First-principles data

## Nb₂TaTiGe₂ (No. 99)
r²SCAN results
density: 9.112 g/cm³
mean distance to the nearest neighbour: 2.623 Å
lattice constant a: 3.748 Å
lattice constant c: 7.262 Å
mean distance from the Nb site to its 8 nearest neighbours: 2.703 Å

## Ag₂BaGeSSe₃ (No. 1), ε_[100] = +2%, uniaxial
r²SCAN results
calculated smallest direct gap: 0.690 eV

## PtVS₃Te (No. 156)
r2SCAN+rVV10 results
volume: 21.0 Å³/atom

## MnSe2 (P-3m1), on the lattice of MnS2
LAK results
density of states within about 0.2 eV of the Fermi level: 0.310 states/eV per atom
mean Fermi velocity: 4.944 10⁵ m/s
spin polarisation near the Fermi level: 76.21 %
largest spin moment on one atom: 3.300 μB
measured: unstrained MnSe2 (pyrite, Pa-3): ordered moment 5 μB (for Mn)

## Zr3N2 (R-3m)
HSE results
volume: 14.4 Å³/atom

## ThAgLiRb₂O₄ (No. 8)
r2SCAN+D3(BJ) results
highest zone-centre vibration of the computed cell: 618.0 cm⁻¹

## InAu₂Mg₃ (No. 123)
r2SCAN+SOC results
density of states within about 0.2 eV of the Fermi level: 0.255 states/eV per atom

## AlCsTe₂ (No. 15)
GGA-PBEsol results
mean electronic relative permittivity: 5.096
long-wavelength refractive index (mean over directions): 2.257

## Ga₄C₃ (No. 166), ε_biax = -0.8% in the (0001) plane
r²SCAN results
volume: 12.2 Å³/atom

## zinc-blende silicon carbide, +2.25% shear deformation between [110] and [001]
DD-PBE0 results
calculated band gap: 2.21 eV
measured: unstrained SiC (β (cubic, diamond-type), F-43m): band gap 2.2 eV

## ordered Ti₀.₇₅Hf₀.₂₅Al₂ (No. 156)
MACE-MPA-0 (machine-learned potential) results
remark: without LO-TO splitting
top optical phonon: 483 cm-1

## FrCsKLaI6 (F-43m)
r2SCAN+D3(BJ) results
volume: 53.0 Å³/atom